1. α-Al2O3 (R-3c), La on Al's site next to Zr on Al's site, charge 0, spin 1/2, about C3 symmetry, nucleus: O with 2 Al at 1.83 Å, 1 Zr at 2.13 Å and 1 La at 2.48 Å, 2.13 Å from the atom with the most spin, mean of 3 alike: hybrid DFT (HSE06) isotropic ¹⁷O hyperfine coupling a -0.85 MHz, axial ¹⁷O hyperfine coupling b (A∥ = a + 2b) -3.56 MHz, quadrupole coupling eQVzz/h of ¹⁷O -3.61 MHz, field-gradient asymmetry η 0.37, net spin on the atom (in its Voronoi cell) 0.044 electrons, net p spin on the atom (in its PAW sphere) 0.008 electrons
2. monoclinic hafnium dioxide (No. 14), vanadium on the Hf site, charge -2, spin 3/2, about C1 symmetry, nucleus: O with 3 Hf at 2.09 to 2.19 Å and 1 V at 2.20 Å, 2.2 Å from the atom with the most spin: r2SCAN on HSE06 geometries (remark: in a test radical the isotropic part was over 25% off the all-electron value) isotropic ¹⁷O hyperfine coupling a 0.07 MHz, axial ¹⁷O hyperfine coupling b (A∥ = a + 2b) 0.30 MHz